{"formula": "BaRuIrP2", "sg": "I-4m2", "xc": "r²SCAN", "incompressibility [GPa]": 105}
{"formula": "Li4Tl3Sn", "sg": "I4/mmm", "xc": "r²SCAN", "imaginary dielectric function ε2 (interband only) at 0.5 eV": 163, "imaginary dielectric function ε2 (interband only) at 0.75 eV": 147, "imaginary dielectric function ε2 (interband only) at 1 eV": 38, "imaginary dielectric function ε2 (interband only) at 1.25 eV": 22, "imaginary dielectric function ε2 (interband only) at 1.5 eV": 14, "imaginary dielectric function ε2 (interband only) at 2 eV": 5.6}
{"formula": "GdCrI6", "sg": "C2", "xc": "r2SCAN+U+rVV10", "magnetisation μ0M [T]": 0.37}
{"formula": "Ba4Ta2WO12", "sg": "R3m", "xc": "r²SCAN", "energy separation between the two highest valence bands [eV]": 0.00}